Computed values

1. α-cristobalite SiO2(101) slab bearing 4.9 single silanols (≡Si-OH) per square nanometer of surface, band of the O-H stretch of weakly hydrogen-bonded OH bonded to Si (the lower in wavenumber of 2 such; 2 modes per cell) at the reacting site before the step O-H* + SiMe2(NMe2)2 → O-SiMe(NMe2)2* + CH4, 1.6 nm² surface cell: rev-vdW-DF2 mean length of the stretching bonds 0.981 Å
2. hydroxyl-terminated monoclinic HfO2(-111) with 2.3 terminal and 2.3 bridged OH per nm², band of the antisymmetric Hf-O stretch of O bonded to two Hf (one mode per cell) at the reacting site after the step O-H* + Hf(OMe)4 → O-Hf(OMe)3* + MeOH, 1.3 nm² surface cell: r²SCAN+rVV10 (remark: not checked against measurements; the product may have lower forms) infrared intensity (per cell, field normal to the surface) 77 km/mol